Computed values

At the LAK + Boltzmann transport with a constant mean free path level, CaPdIn4 in Cmcm (r2SCAN-relaxed structure, a < c < b) (remark: the same calculation in r2SCAN missed its lab check) shows an ordinary weak-field Hall coefficient at 295 K (negative if electron-like) (field along a) of 3.05 ×10⁻¹⁰ m³/C, an ordinary weak-field Hall coefficient at 295 K (negative if electron-like) (field along b) of 0.594 ×10⁻¹⁰ m³/C, an ordinary weak-field Hall coefficient at 295 K (negative if electron-like) (field along c) of 3.27 ×10⁻¹⁰ m³/C and an ordinary weak-field Hall coefficient at 295 K (negative if electron-like) (averaged over directions) of 2.31 ×10⁻¹⁰ m³/C.

At the r²SCAN + Boltzmann transport with a constant relaxation time level, SrHg in Pm-3m (relaxed using the r2SCAN functional) (remark: this method missed its lab check on Hall coefficients for a constant mean free path) shows an ordinary weak-field Hall coefficient at 295 K (negative if electron-like) of 0.057 ×10⁻¹⁰ m³/C.

At the LAK + Boltzmann transport with a constant relaxation time level, LaOsGe3 in I4mm (relaxed using the r2SCAN functional) (remark: the same calculation in r2SCAN missed its lab check on Hall coefficients for a constant mean free path) shows an ordinary weak-field Hall coefficient at 295 K (negative if electron-like) (field along a) of 3.58 ×10⁻¹⁰ m³/C, an ordinary weak-field Hall coefficient at 295 K (negative if electron-like) (field along c) of 4.37 ×10⁻¹⁰ m³/C and an ordinary weak-field Hall coefficient at 295 K (negative if electron-like) (averaged over directions) of 3.84 ×10⁻¹⁰ m³/C.

According to LAK + Boltzmann transport with a constant mean free path, LiZrSe2 in P-3m1 (relaxed using the r2SCAN functional) (remark: the same calculation in r2SCAN missed its lab check; the lattice has imaginary phonons at 295 K in one or more functionals; so anisotropic that a polycrystal's value can lie far from the mean) has an ordinary weak-field Hall coefficient at 295 K (negative if electron-like) (field along a) of -2.18 ×10⁻¹⁰ m³/C, an ordinary weak-field Hall coefficient at 295 K (negative if electron-like) (field along c) of -3.92 ×10⁻¹⁰ m³/C and an ordinary weak-field Hall coefficient at 295 K (negative if electron-like) (averaged over directions) of -2.76 ×10⁻¹⁰ m³/C.

At the PBEsol + Boltzmann transport with a constant mean free path level, LiRuIn2 in Fm-3m (relaxed using the r2SCAN functional) (remark: the same calculation in r2SCAN missed its lab check; the mean Hall coefficient's sign depends on the scattering that is assumed) shows an ordinary weak-field Hall coefficient at 295 K (negative if electron-like) of -0.564 ×10⁻¹⁰ m³/C.

At the r²SCAN + SOC + Boltzmann transport with a constant mean free path level, famatinite (Cu3SbS4) (relaxed using the r2SCAN functional) (remark: the same calculation in r2SCAN missed its lab check; it has a gap, or nearly one, in some functional, so may be no metal; the mean Hall coefficient's sign depends on the scattering that is assumed) shows an ordinary weak-field Hall coefficient at 295 K (negative if electron-like) (field along a) of 22.8 ×10⁻¹⁰ m³/C, an ordinary weak-field Hall coefficient at 295 K (negative if electron-like) (field along c) of -9.05 ×10⁻¹⁰ m³/C and an ordinary weak-field Hall coefficient at 295 K (negative if electron-like) (averaged over directions) of 12.2 ×10⁻¹⁰ m³/C.

At the r²SCAN + Boltzmann transport with a constant relaxation time level, SrTl in Pm-3m (relaxed using the r2SCAN functional) (remark: this method missed its lab check on Hall coefficients for a constant mean free path) shows an ordinary weak-field Hall coefficient at 295 K (negative if electron-like) of 1.08 ×10⁻¹⁰ m³/C.

At the HSE06 + Boltzmann transport with a constant relaxation time level, Ca2InN in Cmcm (r2SCAN-relaxed structure, a < c < b) (remark: the same calculation in r2SCAN missed its lab check on Hall coefficients for a constant mean free path; so anisotropic that a polycrystal's value can lie far from the mean; numerically unsure, as it hardly conducts in one direction) shows an ordinary weak-field Hall coefficient at 295 K (negative if electron-like) (field along a) of 5.69 ×10⁻¹⁰ m³/C, an ordinary weak-field Hall coefficient at 295 K (negative if electron-like) (field along b) of 5.54 ×10⁻¹⁰ m³/C, an ordinary weak-field Hall coefficient at 295 K (negative if electron-like) (field along c) of 7.70 ×10⁻¹⁰ m³/C and an ordinary weak-field Hall coefficient at 295 K (negative if electron-like) (averaged over directions) of 6.31 ×10⁻¹⁰ m³/C.

At the r²SCAN + SOC + Boltzmann transport with a constant relaxation time level, Mg3Cd in P63/mmc (r2SCAN structure) (remark: the same calculation in r2SCAN missed its lab check on Hall coefficients for a constant mean free path) shows an ordinary weak-field Hall coefficient at 295 K (negative if electron-like) (field along a) of 1.93 ×10⁻¹⁰ m³/C, an ordinary weak-field Hall coefficient at 295 K (negative if electron-like) (field along c) of 1.16 ×10⁻¹⁰ m³/C and an ordinary weak-field Hall coefficient at 295 K (negative if electron-like) (averaged over directions) of 1.67 ×10⁻¹⁰ m³/C.

At the r²SCAN + Boltzmann transport with a constant mean free path level, Hf3Al3C5 in P63/mmc (r2SCAN structure) (remark: this method missed its lab check; so anisotropic that a polycrystal's value can lie far from the mean; numerically unsure, as it hardly conducts in one direction) shows an ordinary weak-field Hall coefficient at 295 K (negative if electron-like) (field along a) of -4.32 ×10⁻¹⁰ m³/C, an ordinary weak-field Hall coefficient at 295 K (negative if electron-like) (field along c) of -6.28 ×10⁻¹⁰ m³/C and an ordinary weak-field Hall coefficient at 295 K (negative if electron-like) (averaged over directions) of -4.97 ×10⁻¹⁰ m³/C.

At the r²SCAN + Boltzmann transport with a constant mean free path level, Nb5N6 in P63/mcm (relaxed using the r2SCAN functional) (remark: this method missed its lab check; a component's sign depends on the scattering that is assumed) shows an ordinary weak-field Hall coefficient at 295 K (negative if electron-like) (field along a) of -6.87 ×10⁻¹⁰ m³/C, an ordinary weak-field Hall coefficient at 295 K (negative if electron-like) (field along c) of 2.26 ×10⁻¹⁰ m³/C and an ordinary weak-field Hall coefficient at 295 K (negative if electron-like) (averaged over directions) of -3.83 ×10⁻¹⁰ m³/C.

According to r²SCAN + SOC + Boltzmann transport with a constant mean free path, SrIn3 in P63/mmc (relaxed using the r2SCAN functional) (remark: the same calculation in r2SCAN missed its lab check) has an ordinary weak-field Hall coefficient at 295 K (negative if electron-like) (field along a) of 1.62 ×10⁻¹⁰ m³/C, an ordinary weak-field Hall coefficient at 295 K (negative if electron-like) (field along c) of 7.66 ×10⁻¹⁰ m³/C and an ordinary weak-field Hall coefficient at 295 K (negative if electron-like) (averaged over directions) of 3.63 ×10⁻¹⁰ m³/C.